BiScS<sub>3</sub> (space group R3c, #161) | HSE06 with spin-orbit coupling | minimum direct gap minus fundamental gap from HSE06 with spin-orbit coupling 0.04 eV | SOC-induced band gap narrowing (HSE06) 0.82 eV
HgCd<sub>3</sub>S<sub>4</sub> (space group P-43m, #215) | HSE06 with spin-orbit coupling | minimum direct gap minus fundamental gap from HSE06 with spin-orbit coupling 0.00 eV | SOC-induced band gap narrowing (HSE06) 0.02 eV
wurtzite-stannite Cu<sub>2</sub>MgSiS<sub>4</sub> | HSE06 with spin-orbit coupling | minimum direct gap minus fundamental gap from HSE06 with spin-orbit coupling 0.00 eV | SOC-induced band gap narrowing (HSE06) 0.00 eV
alpha-lithium metaaluminate | HSE06 with spin-orbit coupling | minimum direct gap minus fundamental gap from HSE06 with spin-orbit coupling 0.10 eV | SOC-induced band gap narrowing (HSE06) 0.00 eV
HfSi<sub>2</sub>O<sub>6</sub> (space group P4<sub>2</sub>/mnm, #136) | HSE06 with spin-orbit coupling | minimum direct gap minus fundamental gap from HSE06 with spin-orbit coupling 0.00 eV | SOC-induced band gap narrowing (HSE06) -0.01 eV
tetragonal zircon bismuth orthovanadate (space group I4<sub>1</sub>/amd, #141) | HSE06 with spin-orbit coupling | minimum direct gap minus fundamental gap from HSE06 with spin-orbit coupling 0.00 eV | SOC-induced band gap narrowing (HSE06) 0.27 eV
MgHgO<sub>2</sub> (space group R-3m, #166) | HSE06 with spin-orbit coupling | minimum direct gap minus fundamental gap from HSE06 with spin-orbit coupling 0.52 eV | SOC-induced band gap narrowing (HSE06) 0.12 eV
Cu<sub>2</sub>In<sub>2</sub>Te<sub>3</sub>S (space group C2, #5) | HSE06 with spin-orbit coupling | minimum direct gap minus fundamental gap from HSE06 with spin-orbit coupling 0.00 eV | SOC-induced band gap narrowing (HSE06) 0.17 eV